DFT results

crystal & symmetry & functional & remark & formation energy from the elements [eV atom⁻¹] & measured \\
\hline
Al6Ni2CaSr & Amm2 & hybrid DFT (HSE06) & - & -0.37 & - \\
HgSnSe2 & Cm & WC & doubtful: it includes the strain energy of another functional's geometry & -0.18 & - \\
InTlF6 & R-3 & WC & doubtful: it includes the strain energy of another functional's geometry & -2.11 & - \\
La2Mn4RhB4 & Fmmm & AM05 & doubtful: it includes the strain energy of another functional's geometry & -0.35 & - \\
GaSiSbN4 & R3 & PET-MAD-S 1.6 (machine-learned potential) & - & -0.10 & - \\
Ti3Mn5Co3Zn & P3m1 & DFT (r2SCAN) & doubtful: it includes the strain energy of another functional's geometry & -0.05 & - \\
BiAg4 & C2/m & MS-PBEl & - & 0.05 & - \\
Ga4In3BAs8 & P3m1 & DFT (r2SCAN) & - & -0.24 & - \\
In2Ta3Te6 & R32 & hybrid DFT (HSE06) & - & -0.38 & - \\
Sr6ZnAl & Cmmm & SevenNet-l3i5 (machine-learned potential) & - & -0.06 & - \\
CuIrMnTi & P4_2/mmc & DFT (PBEsol) & - & -0.33 & - \\
CuPtRhTi & Pmmm & DFT (r2SCAN) & - & -0.73 & - \\
CdAl7 & Fm-3m & MACE-MPA-0 (machine-learned potential) & - & 0.07 & - \\
HgPb3Te4 & P1 & SCAN & doubtful: it includes the strain energy of another functional's geometry & -0.29 & - \\
Hg7S2Te5 & R3m & hybrid DFT (HSE06) & doubtful: it includes the strain energy of another functional's geometry & -0.22 & - \\
AlGa4P3Sb2 & Imm2 & DFT (PBEsol) & - & -0.24 & - \\
Mn5Ni & Pmmm & SevenNet-l3i5 (machine-learned potential) & - & 0.06 & - \\
Zn3Hg3SSe5 & P3m1 & GAM & - & -0.26 & - \\
Sn3In3Co4 & P2/c & DFT (r2SCAN) & - & 0.10 & - \\
Ru3PtPdNi7 & Pmmm & AM05 & doubtful: it includes the strain energy of another functional's geometry & 0.18 & - \\
Cu3AgIn5 & I-4m2 & DFT (PBEsol) & - & 0.01 & - \\
Al2RhIr2MnZr2 & P-4m2 & MACE-MPA-0 (machine-learned potential) & - & -0.76 & - \\
AlAg6Zr & P4/mmm & DFT (LDA) & doubtful: it includes the strain energy of another functional's geometry & -0.03 & - \\
titanium monocarbide & P-6m2 & DFT (r2SCAN) & - & -0.32 & TiC (cubic face-centered, Fm-3m): formation enthalpy -43.9 kcal/mol \\